DFT results

Within r2SCAN+rVV10, C20H10Cl2N2O2 [P-1, no. 2] is found to have an EFG tensor eigenvalue V_zz for O of -15.3 ×10²¹ V/m², an EFG asymmetry (O) of 0.24, a size of the O NMR quadrupolar coupling C_Q of 9.50 MHz, a position of the highest-frequency peak in the oxygen NQR spectrum of 2.82 MHz, an EFG tensor eigenvalue V_zz for N of -6.69 ×10²¹ V/m² and an EFG asymmetry (N) of 0.34.
Within r2SCAN+rVV10, NaBa3NbS6 [R-3c] is found to have an EFG tensor eigenvalue V_zz for S of 2.30 ×10²¹ V/m², an EFG asymmetry (S) of 0.41, a size of the S NMR quadrupolar coupling C_Q of 3.86 MHz and a position of the highest-frequency peak in the sulfur NQR spectrum of 1.98 MHz.
Within r²SCAN, CaCo2Ga2 [P4/nmm] is found to have an EFG tensor eigenvalue V_zz for Ca of 0.22 ×10²¹ V/m², an EFG asymmetry (Ca) of 0.00, a size of the Ca NMR quadrupolar coupling C_Q of 0.222 MHz and a position of the highest-frequency peak in the calcium NQR spectrum of 0.048 MHz.
Within r²SCAN, Zr2GaSi [P21/m] is found to have an EFG tensor eigenvalue V_zz for Ga of -3.22 ×10²¹ V/m², an EFG asymmetry (Ga) of 0.89, a size of the Ga NMR quadrupolar coupling C_Q of 13.3 MHz, a position of the highest-frequency peak in the gallium NQR spectrum of 7.47 MHz, an EFG tensor eigenvalue V_zz for Si of -1.49 ×10²¹ V/m² and an EFG asymmetry (Si) of 0.15.
AlMnF5 [Cmcm, no. 63] was studied in r2SCAN+U, where its EFG tensor eigenvalue V_zz for Mn equals -5.85 ×10²¹ V/m², its EFG asymmetry (Mn) equals 0.97, its size of the Mn NMR quadrupolar coupling C_Q equals 46.7 MHz, its position of the highest-frequency peak in the manganese NQR spectrum equals 12.4 MHz, its EFG tensor eigenvalue V_zz for Al equals 0.97 ×10²¹ V/m² and its EFG asymmetry (Al) equals 0.06.
Within r²SCAN, Al2Y5Ge [I4/mcm, no. 140] is found to have an EFG tensor eigenvalue V_zz for Al of -1.11 ×10²¹ V/m², an EFG asymmetry (Al) of 0.60, a size of the Al NMR quadrupolar coupling C_Q of 3.92 MHz, a position of the highest-frequency peak in the aluminum NQR spectrum of 1.11 MHz, an EFG tensor eigenvalue V_zz for Ge of 1.06 ×10²¹ V/m² and an EFG asymmetry (Ge) of 0.00.
Within r2SCAN+rVV10, ThNa2Te3 [C2/m, no. 12] is found to have an EFG tensor eigenvalue V_zz for Th of 1.49 ×10²¹ V/m², an EFG asymmetry (Th) of 0.71, a size of the Th NMR quadrupolar coupling C_Q of 112 MHz and a position of the highest-frequency peak in the thorium NQR spectrum of 31.1 MHz.
Within r²SCAN, ZrTi3 [Pmm2] is found to have an EFG tensor eigenvalue V_zz for Zr of 4.61 ×10²¹ V/m², an EFG asymmetry (Zr) of 0.82, a size of the Zr NMR quadrupolar coupling C_Q of 19.6 MHz and a position of the highest-frequency peak in the zirconium NQR spectrum of 5.34 MHz.
LaNi4Ga8 [I4/mmm] was studied in r²SCAN, where its EFG tensor eigenvalue V_zz for La equals 7.28 ×10²¹ V/m², its EFG asymmetry (La) equals 0.00, its size of the La NMR quadrupolar coupling C_Q equals 36.3 MHz, its position of the highest-frequency peak in the lanthanum NQR spectrum equals 7.77 MHz, its EFG tensor eigenvalue V_zz for Ni equals -2.57 ×10²¹ V/m² and its EFG asymmetry (Ni) equals 0.02.
Within r2SCAN+rVV10, RbCeP2S6 [P21/c] is found to have an EFG tensor eigenvalue V_zz for Rb of 1.90 ×10²¹ V/m², an EFG asymmetry (Rb) of 0.06, a size of the Rb NMR quadrupolar coupling C_Q of 6.12 MHz and a position of the highest-frequency peak in the rubidium NQR spectrum of 3.06 MHz.
Within r²SCAN, GaLaN [R-3m, no. 166] is found to have an EFG tensor eigenvalue V_zz for La of 1.70 ×10²¹ V/m², an EFG asymmetry (La) of 0.00, a size of the La NMR quadrupolar coupling C_Q of 8.49 MHz, a position of the highest-frequency peak in the lanthanum NQR spectrum of 1.82 MHz, an EFG tensor eigenvalue V_zz for Ga of 2.45 ×10²¹ V/m² and an EFG asymmetry (Ga) of 0.00.
NiTiP2 [P4/nmm, no. 129] was studied in r²SCAN, where its EFG tensor eigenvalue V_zz for Ti equals -0.78 ×10²¹ V/m², its EFG asymmetry (Ti) equals 0.00, its size of the Ti NMR quadrupolar coupling C_Q equals 4.64 MHz, its position of the highest-frequency peak in the titanium NQR spectrum equals 0.995 MHz, its EFG tensor eigenvalue V_zz for Ni equals 3.29 ×10²¹ V/m² and its EFG asymmetry (Ni) equals 0.00.
TbHS [P-6m2, no. 187] was studied in r²SCAN, where its EFG tensor eigenvalue V_zz for H equals -0.55 ×10²¹ V/m², its EFG asymmetry (H) equals 0.00, its size of the H NMR quadrupolar coupling C_Q equals 0.038 MHz, its position of the highest-frequency peak in the hydrogen NQR spectrum equals 0.029 MHz, its EFG tensor eigenvalue V_zz for S equals 1.56 ×10²¹ V/m² and its EFG asymmetry (S) equals 0.00.
Within r2SCAN+rVV10, RbAt2F [P4/mmm, no. 123] is found to have an EFG tensor eigenvalue V_zz for F of 6.64 ×10²¹ V/m² and an EFG asymmetry (F) of 0.00.
Within r2SCAN+rVV10, K2Pb2US6 [C2/m] is found to have an EFG tensor eigenvalue V_zz for K of -1.09 ×10²¹ V/m², an EFG asymmetry (K) of 0.72, a size of the K NMR quadrupolar coupling C_Q of 1.58 MHz, a position of the highest-frequency peak in the potassium NQR spectrum of 0.858 MHz, an EFG tensor eigenvalue V_zz for Pb of 5.19 ×10²¹ V/m² and an EFG asymmetry (Pb) of 0.37.
Within r2SCAN+rVV10, PuKSe4 [P4/nbm, no. 125] is found to have an EFG tensor eigenvalue V_zz for K of -0.82 ×10²¹ V/m², an EFG asymmetry (K) of 0.02, a size of the K NMR quadrupolar coupling C_Q of 1.20 MHz, a position of the highest-frequency peak in the potassium NQR spectrum of 0.599 MHz, an EFG tensor eigenvalue V_zz for Se of 53.8 ×10²¹ V/m² and an EFG asymmetry (Se) of 0.14.
SnGa2Sc8 [C2/m, no. 12] was studied in r²SCAN, where its EFG tensor eigenvalue V_zz for Ga equals 3.97 ×10²¹ V/m², its EFG asymmetry (Ga) equals 0.86, its size of the Ga NMR quadrupolar coupling C_Q equals 16.4 MHz, its position of the highest-frequency peak in the gallium NQR spectrum equals 9.17 MHz, its EFG tensor eigenvalue V_zz for Sn equals -3.20 ×10²¹ V/m² and its EFG asymmetry (Sn) equals 0.40.
Within r²SCAN, Al2MnCr3 [P4mm, no. 99] is found to have an EFG tensor eigenvalue V_zz for Mn of -0.53 ×10²¹ V/m², an EFG asymmetry (Mn) of 0.00, a size of the Mn NMR quadrupolar coupling C_Q of 4.24 MHz and a position of the highest-frequency peak in the manganese NQR spectrum of 1.27 MHz.
Ba5Sb3 [P6_3/mcm, no. 193] was studied in r2SCAN+rVV10, where its EFG tensor eigenvalue V_zz for Sb equals 7.00 ×10²¹ V/m², its EFG asymmetry (Sb) equals 0.39, its size of the Sb NMR quadrupolar coupling C_Q equals 91.9 MHz and its position of the highest-frequency peak in the antimony NQR spectrum equals 26.8 MHz.
ZnRh3 [Cmmm, no. 65] was studied in r²SCAN, where its EFG tensor eigenvalue V_zz for Zn equals 3.02 ×10²¹ V/m², its EFG asymmetry (Zn) equals 0.08, its size of the Zn NMR quadrupolar coupling C_Q equals 8.90 MHz and its position of the highest-frequency peak in the zinc NQR spectrum equals 2.67 MHz.
Within r²SCAN, Nd2Li2Si3 [Cmcm, no. 63] is found to have an EFG tensor eigenvalue V_zz for Li of -0.06 ×10²¹ V/m², an EFG asymmetry (Li) of 0.15, a size of the Li NMR quadrupolar coupling C_Q of 0.054 MHz and a position of the highest-frequency peak in the lithium NQR spectrum of 0.027 MHz.
Within r2SCAN+rVV10, Ac2LaRb3S6 [C2/m, no. 12] is found to have an EFG tensor eigenvalue V_zz for La of 6.19 ×10²¹ V/m², an EFG asymmetry (La) of 0.12, a size of the La NMR quadrupolar coupling C_Q of 30.8 MHz, a position of the highest-frequency peak in the lanthanum NQR spectrum of 6.60 MHz, an EFG tensor eigenvalue V_zz for Ac of 15.2 ×10²¹ V/m² and an EFG asymmetry (Ac) of 0.13.
Within r²SCAN, NaLiSnO3 [C2/m] is found to have an EFG tensor eigenvalue V_zz for Na of 0.46 ×10²¹ V/m², an EFG asymmetry (Na) of 0.92, a size of the Na NMR quadrupolar coupling C_Q of 1.17 MHz, a position of the highest-frequency peak in the sodium NQR spectrum of 0.661 MHz, an EFG tensor eigenvalue V_zz for Sn of 3.74 ×10²¹ V/m² and an EFG asymmetry (Sn) of 0.41.
Zn4As2Se [Cmcm] was studied in r²SCAN, where its EFG tensor eigenvalue V_zz for Se equals -3.91 ×10²¹ V/m² and its EFG asymmetry (Se) equals 0.04.
Within r²SCAN, CuK2RbF8 [P2/m, no. 10] is found to have an EFG tensor eigenvalue V_zz for Rb of 5.37 ×10²¹ V/m², an EFG asymmetry (Rb) of 0.67, a size of the Rb NMR quadrupolar coupling C_Q of 17.3 MHz, a position of the highest-frequency peak in the rubidium NQR spectrum of 9.29 MHz, an EFG tensor eigenvalue V_zz for K of 1.35 ×10²¹ V/m² and an EFG asymmetry (K) of 0.14.
Within r²SCAN, In9Ag2Sr3 [Immm, no. 71] is found to have an EFG tensor eigenvalue V_zz for Ag of -1.07 ×10²¹ V/m² and an EFG asymmetry (Ag) of 0.42.
BaCu2As2 [P4/nmm] was studied in r²SCAN, where its EFG tensor eigenvalue V_zz for Ba equals 1.62 ×10²¹ V/m², its EFG asymmetry (Ba) equals 0.00, its size of the Ba NMR quadrupolar coupling C_Q equals 9.24 MHz and its position of the highest-frequency peak in the barium NQR spectrum equals 4.62 MHz.
Mn4ZnS8 [F-43m, no. 216] was studied in r²SCAN, where its EFG tensor eigenvalue V_zz for Zn equals 0.00 ×10²¹ V/m², its EFG tensor eigenvalue V_zz for Mn equals -0.16 ×10²¹ V/m², its EFG asymmetry (Mn) equals 0.00, its size of the Mn NMR quadrupolar coupling C_Q equals 1.30 MHz and its position of the highest-frequency peak in the manganese NQR spectrum equals 0.389 MHz.
AuLaSrSe3 [P2_1/m, no. 11] was studied in r2SCAN+rVV10, where its EFG tensor eigenvalue V_zz for Sr equals 3.39 ×10²¹ V/m², its EFG asymmetry (Sr) equals 0.63, its size of the Sr NMR quadrupolar coupling C_Q equals 25.0 MHz, its position of the highest-frequency peak in the strontium NQR spectrum equals 4.03 MHz, its EFG tensor eigenvalue V_zz for La equals -1.07 ×10²¹ V/m² and its EFG asymmetry (La) equals 0.72.
Within r²SCAN, MnTiC [P-62m, no. 189] is found to have an EFG tensor eigenvalue V_zz for Ti of 0.97 ×10²¹ V/m², an EFG asymmetry (Ti) of 1, a size of the Ti NMR quadrupolar coupling C_Q of 5.80 MHz, a position of the highest-frequency peak in the titanium NQR spectrum of 1.11 MHz, an EFG tensor eigenvalue V_zz for Mn of 4.89 ×10²¹ V/m² and an EFG asymmetry (Mn) of 0.15.
TcSrH9 [P6_3/mmc, no. 194] was studied in r²SCAN, where its EFG tensor eigenvalue V_zz for Sr equals -1.55 ×10²¹ V/m², its EFG asymmetry (Sr) equals 0.00, its size of the Sr NMR quadrupolar coupling C_Q equals 11.4 MHz, its position of the highest-frequency peak in the strontium NQR spectrum equals 1.90 MHz, its EFG tensor eigenvalue V_zz for Tc equals 2.03 ×10²¹ V/m² and its EFG asymmetry (Tc) equals 0.00.
InZn3Ir2Ca2 [Cm, no. 8] was studied in r²SCAN, where its EFG tensor eigenvalue V_zz for In equals 6.60 ×10²¹ V/m², its EFG asymmetry (In) equals 0.81, its size of the In NMR quadrupolar coupling C_Q equals 123 MHz and its position of the highest-frequency peak in the indium NQR spectrum equals 19.4 MHz.